Calculated properties

Q: What does DFT (r2SCAN) give for an additional He atom in a-WN (in one cell, at the highest saddle of the easiest endless path, with nearby atoms W 1.76, N 1.79, N 2.05 Å away) (remark: a learned potential made the glass; no mode is imaginary here, as the unstable one also moves the host)?
A: The frequency of the lowest of three localized He vibrations with the host held fixed is 344 cm-1, the He vibrational frequency (host atoms fixed, middle of three modes) is 697 cm-1 and the vibration frequency of the stiffest of the three helium modes in a static host is 1300 cm-1.